Computed values

Interstitial Ni in cinnabar (HgS) (space group P3221) was studied in the study of a defect (r2SCAN+rVV10, against HSE06's band edges), where its defect formation energy at mid-gap under the most favorable growth conditions equals 1.31 eV and its interstitial formation energy at mid-gap (elemental reference) equals 0.77 eV. Within the study of a defect (r2SCAN, against HSE06's band edges), the Coᵢ defect in Sr₂GeO₄ (space group Pna2₁) is found to have a defect formation energy at mid-gap under the most favorable growth conditions of 2.21 eV and an interstitial formation energy at mid-gap (elemental reference) of 2.21 eV. Within the study of a defect (r2SCAN, against HSE06's band edges, with one trapped carrier's self-interaction removed), Ga on Ti's site in TiV2O7 (space group Pa-3) is found to have a defect formation energy at mid-gap under the most favorable growth conditions of 0.98 eV. Within the study of a defect (r2SCAN, against HSE06's band edges, with one trapped carrier's self-interaction removed), the Na_Zn defect in orthorhombic ZnSnN₂ (space group Pna2₁) is found to have a defect formation energy at mid-gap under the most favorable growth conditions of 3.23 eV and a defect formation energy at mid-gap on the lowest-energy site under the most favorable growth conditions of 3.23 eV. The Pᵢ defect in ordered Mg₀.₂₅Cd₀.₇₅Te (space group P4̄3m) was studied in the study of a defect (r2SCAN+rVV10, against HSE06's band edges, with one trapped carrier's self-interaction removed), where its defect formation energy at mid-gap under the most favorable growth conditions equals 2.46 eV and its interstitial formation energy at mid-gap (elemental reference) equals 2.46 eV. The Nᵢ defect in InTa₇O₁₉ (space group P6̄c2) was studied in the study of a defect (r2SCAN, against HSE06's band edges), where its defect formation energy at mid-gap under the most favorable growth conditions equals 2.22 eV and its interstitial formation energy at mid-gap (elemental reference) equals 1.19 eV. Within the study of a defect (r2SCAN, against HSE06's band edges), the Oᵢ defect in ordered In₀.₅GaAl₀.₅O₃ (space group C2/c) is found to have a defect formation energy at mid-gap under the most favorable growth conditions of 3.30 eV and an interstitial formation energy at mid-gap (elemental reference) of 2.20 eV. The Cu_Zn defect in ZnMo₂O₇ (space group P2₁) was studied in the study of a defect (r2SCAN, against HSE06's band edges), where its defect formation energy at mid-gap under the most favorable growth conditions equals -0.02 eV.